First-principles data

ordered MgPbSe1.5Te0.5 (Cm) by r2SCAN meta-GGA => lattice constant a 13.87 Å, lattice constant b 4.169 Å, lattice constant c 7.589 Å, density 6.355 g/cm³, mean distance to the nearest neighbour 2.796 Å, β of the conventional cell 99.80 °
Fe3MgSn2 (P6/mmm) by HSE06 hybrid DFT (remark: doubtful) => bulk modulus 71 GPa
WTa2Pt (P4/mmm) by r2SCAN meta-GGA => density of states within about 0.2 eV of the Fermi level 0.757 states/eV per atom, mean Fermi velocity 3.965 10⁵ m/s
WPtCu (P4/nmm) by r2SCAN meta-GGA => lattice constant a 2.751 Å, lattice constant c 11.24 Å, density 17.27 g/cm³, mean distance to the nearest neighbour 2.630 Å
Ga2SbBi (I-42d) by PET-OMAD-S (machine-learned potential) (remark: without LO-TO splitting) => highest zone-center phonon 205 cm-1
NaGaSe2 (P-3m1) by DFT (PBEsol) (remark: doubtful) => mean electronic relative permittivity 8.597, lattice thermal conductivity along the c axis at 300 K 1.396 W/(m K), long-wavelength refractive index (mean over directions) 2.932
ordered BeSn0.5Ge0.5P2 (I-4), (001) in-plane biaxial strain of -1.5%, no out-of-plane cell relaxation by HSE06 hybrid DFT => computed smallest direct gap 1.791 eV, energy relative to the unstrained cell 5.481 meV/atom, mean in-plane stress, positive in tension -3.258 GPa
Ba3STe2 (I4/mmm) by PET-OMat-S (machine-learned potential) => volume 41.0 Å³/atom
BaCaScTaO6 (F-43m) by r2SCAN meta-GGA (remark: doubtful: the cell and its end members may not have kept one structure) => energy of mixing from Ba2ScTaO6 and Ca2ScTaO6 in the Fm-3m structure 11.93 meV/atom
ordered In0.25Ga0.75Te0.75Se0.25 (P3m1), (0001) in-plane biaxial strain of +1.5%, no out-of-plane cell relaxation by DSH => computed band gap 1.29 eV
ScSn2 (Cmcm) by r2SCAN+D3(BJ) => density of states within about 0.2 eV of the Fermi level 0.430 states/eV per atom
Ga3Al2BP6 (P3m1) by PET-OMat-S (machine-learned potential) => formation energy -0.35 eV/atom